Simulation summary

According to hybrid DFT (HSE06), YAgCuPb in No. 216 has a density of states within about 0.2 eV of the Fermi energy of 0.247 states/eV per atom and a Fermi-surface average of vF of 10.54 10⁵ m/s.